DFT results

Formula	Symmetry	System	Theory	Remark	Result
monoclinic YAu8Al2(1 1 0) slab	C2/m, No. 12	4.0 Å thin film	hybrid DFT (HSE06)	-	calculated band gap 0.0 eV
triclinic HgTlF6	P-1, No. 2	free-standing 2D crystal, 1L nanosheet	r2SCAN+D3(BJ)	doubtful: the average over energy may be far from the value at the Fermi level itself, and can even change the other way	density of electronic states g(E) within roughly 0.2 eV on either side of the Fermi level 0.563 states/eV per atom
tetragonal TaPd9Ga2	I4/mmm, No. 139	-	MACE-MPA-0 (machine-learned potential)	-	volume per atom 15 Å^3/atom
tetragonal TiPd3Zn2	P4/mmm, No. 123	-	DFT (r2SCAN)	-	density of electronic states g(E) within roughly 0.2 eV on either side of the Fermi level 0.381 states/eV per atom; spin polarization near the Fermi level 21.39 %; largest local spin magnetic moment μ_spin 0.668 μ_B